First-principles data

| crystal | symmetry | system | functional | remark | surface energy σ [J m-2] | measured |
|---|---|---|---|---|---|---|
| Sc4Co2Cu(0001) surface | R-3m, rhombohedral | t_film = 14.1 Å | MACE-MPA-0 (machine-learned potential) | - | 1.10 | - |
| Ti3MoPt(001) surface | Cmcm, orthorhombic | t_film = 4.4 Å | SevenNet-0 (machine-learned potential) | - | 1.66 | - |
| brookite (titania) | - | (010) surface, t_film = 4.6 Å | PET-OMAD-S (machine-learned potential) | - | 0.76 | TiO2 (brookite, Pbca): mean surface energy 1 J/m² (calorimetry) |
| Sr2RhZn(11-20) surface | R3m, rhombohedral | t_film = 4.3 Å | BLYP | doubtful: it includes the strain energy of another functional's geometry | 0.59 | - |